Computed values

Within DFT-r2SCAN, the dysprosium gallium silicide Dy₂GaSi (Amm2) is found to have a density of 7.79 g/cm³, an energy above competing phases of -18 meV/atom and a states at Fermi level of 0.34 per eV per atom.
Within DFT-r2SCAN, LaMo6Se4S4 (P1) is found to have a density of 6.38 g/cm³, an energy above competing phases of 6 meV/atom, a cohesive energy of 4.99 eV/atom and a states at Fermi level of 0.52 per eV per atom.
Within r2SCAN+rVV10, the bismuth indium telluride BiInTe₃ (P2₁/m) is found to have a density of 6.01 g/cm³, an energy above competing phases of 109 meV/atom and a cohesive energy of 2.78 eV/atom.
Within DFT-r2SCAN, the lithium nickel tantalum oxide Li₈NiTa₇O₂₄ (P1) is found to have a density of 7.37 g/cm³, an energy above competing phases of 174 meV/atom and a cohesive energy of 6.09 eV/atom.
the europium copper hydride Eu₂CuH₆ (I4/mmm) was studied in DFT-r2SCAN, where its density equals 6.79 g/cm³, its energy above competing phases equals -37 meV/atom, its cohesive energy equals 2.97 eV/atom and its states at Fermi level equals 0.43 per eV per atom.
Within DFT-HSE06, the erbium bismuth oxide ErBiO₃ (Ibca) is found to have a density of 8.98 g/cm³ and an energy above competing phases of 79 meV/atom.
Y2NiInGe5 (Amm2) was studied in DFT-r2SCAN, where its density equals 6.56 g/cm³, its energy above competing phases equals 69 meV/atom, its cohesive energy equals 4.35 eV/atom and its states at Fermi level equals 0.39 per eV per atom.
Within r2SCAN+rVV10, the magnesium arsenide MgAs₂ (I4₁22) is found to have a density of 4.04 g/cm³, an energy above competing phases of 48 meV/atom and a cohesive energy of 3.06 eV/atom.
Within DFT-r2SCAN, the cobalt aluminum silicide CoAlSi (P2₁/m) is found to have a density of 4.71 g/cm³, an energy above competing phases of 67 meV/atom, a cohesive energy of 4.69 eV/atom and a states at Fermi level of 0.49 per eV per atom.
TiNb6Mo3 (C2/m) was studied in DFT-r2SCAN, where its density equals 8.71 g/cm³, its energy above competing phases equals 29 meV/atom, its cohesive energy equals 6.08 eV/atom and its states at Fermi level equals 1.06 per eV per atom.
InB3O6 (C2) was studied in DFT-r2SCAN, where its density equals 3.36 g/cm³, its energy above competing phases equals 47 meV/atom and its cohesive energy equals 6.14 eV/atom.
Within DFT-r2SCAN, barium magnesium pyrophosphate (P2₁/c) is found to have a density of 3.73 g/cm³, an energy above competing phases of -5 meV/atom and a cohesive energy of 5.67 eV/atom.